Calculated properties

TiWO<sub>2</sub>(PO<sub>4</sub>)<sub>2</sub> (space group No. 85), (001) face by r2SCAN+U+rVV10 -> ionisation energy I at the semilocal level 8.72 eV, electron affinity at the semilocal level 5.36 eV
CoAl<sub>3</sub>O<sub>6</sub> (space group No. 206) by DFT-HSE06 -> computed bandgap 4.34 eV
V<sub>3</sub>Re<sub>4</sub>Al (space group No. 139) by DFT-r2SCAN -> density 13.86 g cm⁻³, energy relative to the most stable decomposition products 32 meV per atom, cohesive energy per atom 6.36 eV/atom, density of states at the Fermi level 0.47 per eV per atom
K<sub>2</sub>HfZr<sub>3</sub>N<sub>6</sub> (space group No. 38), neutral N vacancy by DFT-r2SCAN -> change in total cell magnetization due to one vacancy 0.00 μ_B
La<sub>4</sub>O<sub>4</sub>NF (space group No. 10) by DFT-HSE06 -> computed E<sub>g</sub>^dir 3.40 eV, computed band gap with SOC 3.14 eV
Li<sub>4</sub>Ca<sub>3</sub>Si<sub>2</sub>N<sub>6</sub> (space group No. 12) by DFT-r2SCAN -> shear modulus G 78 GPa, Young's modulus 188 GPa
MgHg<sub>2</sub>CdTe<sub>4</sub> (space group No. 121) by DD-r2SCANH with spin-orbit coupling -> energy by which the lowest direct gap exceeds the band gap with the DD-r2SCANH functional 0.00 eV
MoTeO<sub>6</sub> (space group No. 4) by r2SCAN+U -> magnetic moment 0.00 Bohr magnetons per atom